{"compound": "Ti2S3Te", "space_group": "P3m1", "system": "P = 6 GPa", "method": "TM", "density of states within about 0.2 eV of the Fermi level [states/eV per atom]": 0.339}
{"compound": "Hf2VIn", "space_group": "P4/mmm", "system": "under biaxial strain of -0.5% in the (001) plane", "method": "PBEsol+DMFT", "largest lasting moment of a d shell in the paramagnet [μB]": 0.876, "largest instantaneous moment of a d shell [μB]": 2.015, "mass enhancement of the quasiparticles": 1.572}
{"compound": "Zr6IrBiSb", "space_group": "P-62c", "method": "OFR2", "remark": "doubtful: it includes the strain energy of another functional's geometry", "energy relative to the P-6 order [meV/atom]": 3.396}
{"compound": "PuPt2Si2", "space_group": "P4/nmm", "system": "under biaxial strain of +1% in the (001) plane", "method": "r2SCAN", "remark": "not the ground state", "density of states within about 0.2 eV of the Fermi level [states/eV per atom]": 0.668, "spin polarisation near the Fermi level [%]": 37.74, "largest spin moment on one atom [μB]": 4.975, "energy relative to the unstrained cell [meV/atom]": 1.868, "mean in-plane stress, positive in tension [GPa]": 1.762}